DFT results

We ran rev-vdW-DF2 on Al(iPr-amd) adsorbed on Al/Ni-terminated NiAl(110) (iPr-amd: N,N'-diisopropylacetamidinate) and found that its net adsorbate charge (Bader partitioning of the electron density) is 0.96 e, its Δφ on adsorption at 1.64 nm² per adsorbate is -1.09 eV and its highest harmonic wavenumber of the adsorbate is 3093 1/cm.
We ran rev-vdW-DF2//r2SCAN+rVV10 on β-Si3N4(0001) with 6.0 OH and 6.0 NH per nm², after F-for-OH exchange at 6.0 per nm² (periodic surface cell, 1.50 nm² in area) (remark: the starting surface has a lower form) and found that its modification-induced vacuum level shift, measured against the potential deep inside the slab is -0.34 eV.
We ran DD-RSH-CAM on a La(Sc) center in C-type Sc2O3 (Wyckoff 8a site, 6-fold coordinated by O, mean neighbour distance 2.12 Å) and found that its 300 K emission peak width (FWHM) for capture of a CBM electron by the +1 charge state is 0.79 eV.
We ran r2SCAN on an In atom (with a share of the trapped electrons; neighbours O at 2.15, 2.16, 2.22 and 2.31 Å; nearest metal In at 2.82 Å; 2.38 Å from the defect) at interstitial H (charge -1; as a hydroxyl; nearest metals Zn at 2.3 Å, In at 2.4 Å, In at 2.7 Å, In at 2.8 Å and In at 3.0 Å) in amorphous In-Ga-Zn oxide (In:Ga:Zn = 3:1:2) (remark: such values missed their lab check, which had only other elements; a learned potential made the glass; metals trap two of the electrons, and in HSE06 such forms are almost never as stable as charge +1; includes a lasting rearrangement of the glass) and found that its C_Q(¹¹⁵In) is 220 MHz and its EFG asymmetry parameter η is 0.39.
We ran PBEsol on r2SCAN geometries on Cd_Mo at the unstable stacking fault along the 1/2[1-11] slip path on (110) in Mo (space group Im-3m, no. 229) (remark: not checked against measurements) and found that its E_seg at the site nearest the fault plane, negative for binding is -0.708 eV.
When interstitial H at the Si core of the Frank partial of vacancy type in SiC (space group P6_3mc, no. 186) (4H, 1/4[0001] Burgers vector, ⟨11-20⟩ line, (0001) fault, lowest core configuration found, one defect per 12.3 Å of dislocation line) is calculated with r2SCAN, the nearest-neighbor distance of H at the dislocation core, charge state +1 is 1.53 Å, the Löwdin atomic charge of H at the dislocation core (defect charge state +1) is -0.16 e, the distance from the dislocation core center to the most stable site, q = +1 is 2.4 Å and the excess Voronoi volume of its most stable site in the clean dislocation core, for charge state +1 is 6.2 %.
We ran DD-r2SCAN on the N(i)–N(i) center in wurtzite GaN (most stable geometry for each charge state) (remark: not checked against measurements) and found that its (+2/+1) double donor level above the valence band is 1.91 eV, its rate of change with pressure of ET − EV for the (+2/+1) level is -8 meV/GPa and its linear pressure coefficient of E_CBM − ε(+2/+1) is 45 meV/GPa.
We ran PBEsol on off-center H_Mo in Mo3Al (space group Pm-3n, no. 223) (remark: not checked against measurements) and found that its relative formation energy of H (most stable site = 0) under extreme Mo-rich conditions, at which a native defect forms at no energy cost is 2.82 eV, its relative formation energy of H (most stable site = 0) under extreme Al-rich conditions, at which a native defect forms at no energy cost is 2.14 eV and its ΔEf relative to the most stable H site (midpoint chemical potentials) is 2.48 eV.
When an Al(Ru) center in RuSi (space group Pm-3m, no. 221) is calculated with PBEsol + defect scattering theory (remark: not checked against measurements), the residual resistivity increase per at.% of defects, dilute limit is 3.62 μΩ cm per at.%.
We ran r2SCAN-D4//ωB97X-D3(BJ) on F⁻ production by DEA to gas-phase RuF(NH2) with Ru(NH2) as the neutral fragment (remark: not checked against measurements) and found that its minimum energy thermochemically required for the reaction at 0 K is 1.88 eV.
When an m-HfO2 (011) slab in vacuum (P21/c, 8 cation layers) (HF uptake: 1 per 37 Å² per face) is calculated with r2SCAN+rVV10 (remark: not checked against measurements), the surface stress fxx (x along the 5.09 Å cell edge, tensile > 0) is -1.80 N/m, the surface stress perpendicular to the 5.09 Å cell edge (tensile positive) is 1.86 N/m and the shear surface stress along the 5.09 Å cell edge (absolute value) is 0.14 N/m.
When an O atom (bonded to 3 In and 1 Ga at 1.86 to 2.26 Å) in amorphous In-Ga-O with In:Ga = 3:1 (defect-free, melt-quenched sample 2) is calculated with r2SCAN with semicore states (remark: such values missed their lab check; a learned potential made the glass), the NQCC C_Q for ¹⁷O is -2.29 MHz.